DFT results

MACE-MPA-0 (machine-learned potential) run on GaAl3N4 (P3m1), Ge substituting for Ga, 1 in 4 finished: substitution energy = 1.13 eV
optB86b-vdW run on ordered W0.5Mo0.5Te2 (No. 187), substitutional niobium on the molybdenum site, 1 in every 4 substituted (remark: doubtful: it includes the strain energy of another functional's geometry) finished: substitution energy = -0.40 eV
LDA run on ordered SnS1.75Se0.25 (No. 156), substitutional arsenic on the sulfur site (site 7 of 7), 1 in every 21 substituted (remark: doubtful: it includes the strain energy of another functional's geometry) finished: substitution energy = 1.85 eV
PET-OMat-S (machine-learned potential) run on W3NbSe8 (No. 187), substitutional sulfur on the selenium site (site 2 of 4), 1 in every 24 substituted (remark: doubtful: it includes the strain energy of another functional's geometry) finished: substitution energy = -0.37 eV
PET-MAD-S 1.6 (machine-learned potential) run on Au5Sb (No. 155), substitutional tin on the antimony site, 1 in every 4 substituted finished: substitution energy = -0.51 eV
PBE+rVV10L run on CuAl2 (No. 164), substitutional gold on the copper site, +2% equibiaxial strain in (0001) ∥ cubic {111}, replacing 1 in every 9 (remark: doubtful: it includes the strain energy of another functional's geometry) finished: substitution energy = -0.48 eV
PET-OMat-S (machine-learned potential) run on TiPt6Si2 (No. 143), substitutional arsenic on the silicon site (site 1 of 2), 1 in every 6 substituted finished: substitution energy = 1.34 eV
PBEsol run on ordered CdSe0.75Te0.25 (No. 156), substitutional antimony on the cadmium site (site 2 of 4), 1 in every 16 substituted (remark: doubtful) finished: substitution energy = 2.13 eV